CaNiF6 (R-3), at 300 K
functional: r2SCAN+U
frequency below which heat is carried (50%): 43 cm-1
frequency below which heat is carried (90%): 235 cm-1

CuGeO₃ (C2/m), at T = 600 K
functional: r2SCAN+rVV10
frequency below which heat is carried (50%): 77 cm-1
frequency below which heat is carried (90%): 239 cm-1

alpha-Li₃BO₃, at T = 600 K
functional: r2SCAN
frequency below which heat is carried (50%): 88 cm-1
frequency below which heat is carried (90%): 257 cm-1

SrCaSn (Pnma), at T = 300 K
functional: r2SCAN
frequency below which heat is carried (50%): 44 cm-1
frequency below which heat is carried (90%): 79 cm-1